Simulation summary

Ga₂O₃ with an amorphous structure, O atom (neighbours Ga at 1.86 Å (which has 4 O), Ga at 1.87 Å (4 O), Ga at 1.92 Å (4 O); 2.07 Å from the defect) at an O vacancy (charge +2; the missing O was bonded to 3 Ga; nearest metals Ga at 2.1 Å, Ga at 2.2 Å, Ga at 3.0 Å, Ga at 3.1 Å and Ga at 3.3 Å) / LAK ΔSCF on r²SCAN geometries (remark: not checked against measurements; a learned potential made the glass; without the cell's charged background, about 0.2 eV higher per unit of positive charge) / O 1s BE shift vs. mean O BE of the defect-free film: 1.15 eV
wurtzite AlN (P63mc), W on Al's site, net spin 0 μB at charge +3 and 1 μB at charge +2 / DD-r²SCAN (remark: such values missed their lab check) / ΔE_rel at q = +3, initial geometry q = +2: 0.86 eV / dimensionless Huang–Rhys coupling constant S for the defect relaxing in charge state +3 from its charge +2 geometry: 14 / effective phonon energy at charge +3, +3/+2 configuration coordinate: 53 meV / ΔE_rel at q = +2, initial geometry q = +3: 0.84 eV / dimensionless Huang–Rhys coupling constant S for the defect relaxing in charge state +2 from its charge +3 geometry: 14 / effective phonon energy at charge +2, +3/+2 configuration coordinate: 51 meV
the gas-phase ligand exchange TaH2Br3 + BH3 → TaH3Br2 + BH2Br / collision-limit rate theory on ωB97M-V//ωB97X-D3(BJ) (remark: not checked against measurements; no saddle was found, and the real rate may be far lower; the pair may be trapped as a complex) / common logarithm of an upper bound on the second-order rate coefficient in cm³ molecule⁻¹ s⁻¹ at 100 °C in the infinite-pressure limit: -16.3 / common logarithm of an upper bound on the second-order rate coefficient in cm³ molecule⁻¹ s⁻¹ at 200 °C in the infinite-pressure limit: -14.4 / common logarithm of an upper bound on the second-order rate coefficient in cm³ molecule⁻¹ s⁻¹ at 300 °C in the infinite-pressure limit: -13.2 / common logarithm of an upper bound on the second-order rate coefficient in cm³ molecule⁻¹ s⁻¹ at 400 °C in the infinite-pressure limit: -12.4
zinc blende cadmium(II) telluride (F4̄3m), Ti-for-Cd substitution, energetically preferred configuration in each charge state / HSE (remark: not checked against measurements) / formation energy change ΔE_form of the defect in charge state 0 for a -1.5% hydrostatic change in cell volume: -5 meV / formation energy change ΔE_form of the defect in charge state 0 for a +1.5% hydrostatic change in cell volume: 4 meV / ΔE_f at -2% biaxial strain in the (001) plane, lowest-energy defect orientation, q = 0: -8 meV / ΔE_f at +2% biaxial strain in the (001) plane, lowest-energy defect orientation, q = 0: 1 meV / strain-induced shift in formation energy for the lowest-energy defect orientation, uniaxial stress along [110], -1% strain, q = 0: -2 meV / strain-induced shift in formation energy for the lowest-energy defect orientation, uniaxial stress along [110], +1% strain, q = 0: 1 meV
wurtzite GaN (P63mc), Ca on Ga's site next to interstitial H, in its lowest form at each charge / DD-r²SCAN (remark: not checked against measurements) / lowest eigenvalue of the elastic dipole tensor in charge state 0 (positive for lattice expansion): 14.7 eV / intermediate eigenvalue of the elastic dipole tensor in charge state 0 (positive for lattice expansion): 17.5 eV / elastic dipole tensor, max. principal value (q = 0, > 0 for expansion): 18.4 eV
product complex for the gas-phase protonolysis reaction ZrHF₃ + H₂ → ZrH₂F₂ + HF, singlet state / PW6B95-D3(BJ)//ωB97X-D3(BJ) (remark: not checked against measurements) / H_rel (298 K, separated reactants as zero): 188.5 kJ mol⁻¹
stibnite diantimony trisulfide, Zn-for-Sb substitution, Wyckoff position 4c, coordinated by 6 S at an average distance of 2.84 Å / HSE (remark: not checked against measurements) / highest thermodynamically stable charge state: 1 e / q_min (lowest stable charge state): -1 e
diffusion of the pair of substitutional Ta and a vacancy on Ni sites along the Σ5 (310)[001] symmetric tilt grain boundary in CsCl-type NiAl / RPBE (remark: not checked against measurements) / defect segregation energy with respect to bulk NiAl (negative = bound): -1.85 eV
amorphous indium gallium zinc oxide with an atomic ratio of In:Ga:Zn = 3:1:1, In atom (bonded to 6 O; 2.60 Å from the defect) at interstitial H (charge +1; as a hydroxyl; nearest metals In at 2.6 Å, Ga at 2.7 Å, In at 2.7 Å, In at 2.9 Å and In at 3.0 Å) / HSE06 on r²SCAN geometries (remark: such values missed their lab check, which had only other elements; a learned potential made the glass) / ¹¹⁵In quadrupolar coupling constant C_Q: -188 MHz
diamond-cubic Ge (Fd-3m), Co on Ge's site, at the measured lattice, charge 0, spin 1/2, about C3v symmetry, nucleus: Co with 4 Ge at 2.35 to 2.38 Å, part of the defect and with the most spin / HSE (remark: transition-metal guests' couplings missed their lab check; may be spin-contaminated; the orbital term is left out, and may be large) / principal component of A(⁵⁹Co) with the smallest absolute value: -39.1 MHz / intermediate-magnitude principal value of the ⁵⁹Co hyperfine tensor: -172 MHz / cobalt-59 hyperfine interaction tensor eigenvalue of greatest magnitude: -172 MHz / core contribution to the ⁵⁹Co Fermi-contact hyperfine constant: -529 MHz
fcc Cu Σ13 (431)[1̄11] symmetric tilt GB with Ru at the boundary, taking the place of copper atoms, 1.02 solute atoms per square nanometre / DFT-LDA (remark: the functionals differ on the solute's moment) / magnetic moment at the Ru solute site: 0.00 μB
SiH(SiH₃)₂-SiH₃ + HO₂⁻ reaction in water (Si–Si bond oxidation, silicon cluster model), 1 M etchant, +6 explicit H2O, multi-step oxidation / LC-ωPBE-D3(BJ)/SMD//B3LYP-D4 (remark: this method missed its lab check; the change with temperature is unreliable) / log10 of the reaction rate per bond in 1/s from the Eyring equation at 80 °C with 1 M etchant: -2.6
adsorbed CH₃CH₂I → adsorbed CH₂CH₂I + adsorbed H on Ir(111) bearing 2.5 Me-amd ligands per nm², 1.61 nm² cell, Me-amd: N,N'-dimethylacetamidinate / rev-vdW-DF2 (remark: not checked against measurements) / reaction energy at infinite separation of the adsorbed species: -0.14 eV
a free-standing (001) film of 6 cation layers cut from monoclinic (P21/c) ZrO2, 2×1 cell, bare, doped with 1 Ca for Zr and 1 O vacancy per 54 Å² cell, dopants in the outermost cation layer / PBEsol on r²SCAN+rVV10 geometries (remark: the same calculation in r2SCAN+rVV10 missed its lab check; the doped film is only metastable with the dopants in the middle) / segregation energy of Ca from the film's middle, negative if favorable: -1.613 eV per Ca
a-InZnO (In:Zn = 1:2), O atom (bonded to 2 In and 2 Zn at 2.01 to 2.17 Å), quenched sample no. 6, free of defects / HSE06 on r²SCAN geometries (remark: such values missed their lab check; a learned potential made the glass) / C_Q(¹⁷O): -1.25 MHz
adsorbate-free Ag (111) facet, Zn atom (in C2H5Zn; bonded to C, and to 3 Ag of the surface) of the adsorbed product of the step ZnEt2 → ZnEt* + Et*, coverage 0.87 × 10¹⁴ cm⁻² / r²SCAN ΔSCF on r²SCAN+rVV10 geometries (remark: its lab check passed, but had no case like this; its calibration, in a metal, may not carry over; the product may have lower forms) / Zn 2p3/2 core-level binding energy relative to E_F (calibrated against one experimental peak): 1021.47 eV